Calculated properties

At the DFT (r2SCAN) level, the 197Au Mössbauer spectrum of Hf3Ni2AuZn3 (P-62m) shows a Mössbauer quadrupole splitting of gold of 1.82 mm/s, a principal EFG component Vzz at the Au site of 17.1 ×10²¹ V/m² and a ηQ(Au) of 0.00. At the DFT (r2SCAN) level, 193Ir Mössbauer spectroscopy of Al4 Ir1 Pd1 Sc2 (Amm2) shows a Mössbauer quadrupole splitting of iridium of -1.40 mm/s, a principal EFG component Vzz at the Ir site of -8.20 ×10²¹ V/m² and a ηQ(Ir) of 0.80. According to DFT (r2SCAN), the 197Au Mössbauer spectrum of Ag2Au2Zn (C2/c) has a Mössbauer quadrupole splitting of gold of -0.58 mm/s, a principal EFG component Vzz at the Au site of -4.87 ×10²¹ V/m² and a ηQ(Au) of 0.88. According to DFT (r2SCAN), 197Au Mössbauer spectroscopy of Ag1 Au1 Hf1 Zr1 (P4mm) has a Mössbauer quadrupole splitting of gold of -2.02 mm/s, a principal EFG component Vzz at the Au site of -19.0 ×10²¹ V/m² and a ηQ(Au) of 0.00.